DFT results

With HSE, we obtain for N on O's site next to interstitial H in α-quartz SiO2 (P3221) (in its lowest form at each charge) (remark: not checked against measurements) a (+/0) CTL above the VBM of 1.18 eV, a pressure dependence of the (+1/0) level above EV, d(ET − EV)/dP of 22 meV/GPa and a linear pressure coefficient of E_CBM − ε(+1/0) of 83 meV/GPa. With dielectric-dependent range-separated hybrid r2SCAN, we obtain for V_Sn defect in a suspended 1T-SnSe2 monolayer (remark: the same atoms are lower as another defect; such values missed their lab check) a (0/-) CTL above the VBM of 2.13 eV, a (0/-) CTL below the CBM of 0.23 eV and an ε(0/-1) vs. vacuum of -4.91 eV.